Calculated properties

With r²SCAN+U, we obtain for CsVO3 (cesium metavanadate) in Pbcm, No. 57 a rigidity modulus of 13 GPa and a tensile modulus of 34 GPa.
With r2SCAN, we obtain for As4 Hf1 Sc3 in Pm-3m, No. 221 a rigidity modulus of 70 GPa and a tensile modulus of 172 GPa.
Calculations on Bi8 Cd4 Li7 Mg4 Na1 in I-4m2, No. 119 with r²SCAN+rVV10 yield a rigidity modulus of 22 GPa and a tensile modulus of 55 GPa.
Calculations on O6 Rb2 Te1 W1 in P-43m, No. 215 with r2SCAN yield a rigidity modulus of 18 GPa and a tensile modulus of 47 GPa.
Calculations on Ba12 Hf6 O36 Ti1 Zr5 in C2/m, No. 12 with r2SCAN yield a rigidity modulus of 106 GPa and a tensile modulus of 262 GPa.
Calculations on Na2LaO2 in P-3m1 with r²SCAN+rVV10 yield a rigidity modulus of 15 GPa and a tensile modulus of 40 GPa.
With r²SCAN+U, we obtain for SmFeO3 (samarium orthoferrite) in R3c, No. 161 a rigidity modulus of 77 GPa and a tensile modulus of 198 GPa.
With r2SCAN, we obtain for Os3GaAlSi3 in P-1 a rigidity modulus of 126 GPa and a tensile modulus of 317 GPa.
Calculations on O5 Sc6 in C2/m, No. 12 with PBEsol yield a rigidity modulus of 93 GPa and a tensile modulus of 236 GPa.
With r2SCAN, we obtain for Ca6 H1 N1 Sn2 in Fm-3m, No. 225 a rigidity modulus of 41 GPa and a tensile modulus of 95 GPa.
Calculations on TlCuHfTe3 in P21/m with r²SCAN+rVV10 yield a rigidity modulus of 17 GPa and a tensile modulus of 44 GPa.
With r2SCAN, we obtain for Zr6AlO in R-3 a rigidity modulus of 44 GPa and a tensile modulus of 117 GPa.
Calculations on Sr2CdSb2 in Cmc21 with r²SCAN+rVV10 yield a rigidity modulus of 21 GPa and a tensile modulus of 52 GPa.
With r2SCAN, we obtain for Al3 Ru1 in I4/mmm, No. 139 a rigidity modulus of 81 GPa and a tensile modulus of 209 GPa.
With r2SCAN, we obtain for Ba1 Ge1 Hg1 Sr1 in Imma, No. 74 a rigidity modulus of 15 GPa and a tensile modulus of 39 GPa.
With r²SCAN+rVV10, we obtain for Sr3NdO4 in P2/c a rigidity modulus of 67 GPa and a tensile modulus of 166 GPa.
Calculations on Hg1 Sb3 Zn2 in P2_1/c, No. 14 with r2SCAN yield a rigidity modulus of 25 GPa and a tensile modulus of 65 GPa.
Calculations on V11ReSi4 in I-42m with r2SCAN yield a rigidity modulus of 103 GPa and a tensile modulus of 268 GPa.
Calculations on Cu1 N1 Sc2 in I4mm, No. 107 with r2SCAN yield a rigidity modulus of 82 GPa and a tensile modulus of 205 GPa.
With r2SCAN, we obtain for Mg1 N3 Ti2 in Immm, No. 71 a rigidity modulus of 196 GPa and a tensile modulus of 465 GPa.
With r2SCAN, we obtain for K2HgZn2GeTe6 in C2/c a rigidity modulus of 9 GPa and a tensile modulus of 23 GPa.
With r2SCAN, we obtain for Ge1 Hf2 O8 Ti1 in I-42m, No. 121 a rigidity modulus of 80.5 GPa and a tensile modulus of 217 GPa.
With r2SCAN, we obtain for CsGe8H in P2/m a rigidity modulus of 30 GPa and a tensile modulus of 73 GPa.
Calculations on N4 Nb1 Ta3 in P-6m2, No. 187 with r2SCAN yield a rigidity modulus of 251 GPa and a tensile modulus of 608 GPa.
With r2SCAN, we obtain for BiSnTe in P-3m1 a rigidity modulus of 29 GPa and a tensile modulus of 71 GPa.
With r2SCAN, we obtain for Ge1 Ti3 in I-4, No. 82 a rigidity modulus of 64 GPa and a tensile modulus of 165 GPa.
With r²SCAN+rVV10, we obtain for ZnGeAs2 (zinc germanium arsenide) in P-42c, No. 112 a rigidity modulus of 44 GPa and a tensile modulus of 109 GPa.
With r²SCAN+rVV10, we obtain for Pb1 S2 Sn1 in P2_1/c, No. 14 a rigidity modulus of 20 GPa and a tensile modulus of 50 GPa.
With r2SCAN, we obtain for Al1 Ga1 P2 in P-4m2, No. 115 a rigidity modulus of 54 GPa and a tensile modulus of 136 GPa.
Calculations on Pb1 Pd1 Ti1 in I-4c2, No. 120 with r2SCAN yield a rigidity modulus of 24 GPa and a tensile modulus of 66 GPa.
Calculations on fcc aluminum with r2SCAN yield a rigidity modulus of 43 GPa and a tensile modulus of 113 GPa. When Al (Fm-3m) is measured, the shear modulus is 26 GPa (bulk) and the Young's modulus is 69 GPa (293 K).
Calculations on CsSnBi in Cmc21 with r2SCAN yield a rigidity modulus of 12 GPa and a tensile modulus of 31 GPa.